α-cristobalite SiO2(101) with 4.9 single silanols per nm², surface O atom (bonded to Si, and to Hf of the adsorbate; 0.3 Å below the adsorbate-free surface's top heavy atom) beside the adsorbed product of the step O-Hf(C5H5)(NMe2)2* + H2S → O-Hf(C5H5)(NMe2)(SH)* + HNMe2 (earlier: HfCp(NMe2)3 binds at O-H and loses NMe2 as HNMe2), coverage 0.61 per nm²; HSE06 ΔSCF on r²SCAN+rVV10 geometries (remark: its lab check passed, but had no case like this; the product may have lower forms); O 1s core-level binding energy (CLBE, from the surface's pre-adsorption vacuum level, aligned to one measured peak): 536.67 eV; binding energy offset of the oxygen 1s photoemission peak from the substrate's own peak: -1.28 eV
hydroxylated monoclinic HfO2(-111), with 2.3 terminal OH and 2.3 bridging OH per nm², surface O atom (bonded to Hf, and to Hf of the adsorbate; accepting an H bond from O; 0.1 Å above the adsorbate-free surface's top heavy atom) beside reacted Hf(NMe2)4 (split into C6H18HfN3 (on Hf and O) and C2H7N (with H from the slab, with no bond to the surface)), coverage 0.76 per nm²; HSE06 ΔSCF on r²SCAN+rVV10 geometries (remark: its lab check passed, but had no case like this; other products may be lower); O 1s core-level binding energy (CLBE, from the surface's pre-adsorption vacuum level, aligned to one measured peak): 534.97 eV; binding energy offset of the oxygen 1s photoemission peak from the substrate's own peak: -0.23 eV
hydroxylated (0001) surface of α-Al2O3 with a bridging OH density of 15.3 nm⁻²; HSE06 ΔSCF on r²SCAN+rVV10 geometries; interior O 1s XPS peak position (ca. 4 Å deep) on a vacuum-referenced binding-energy scale calibrated with one measured line: 534.16 eV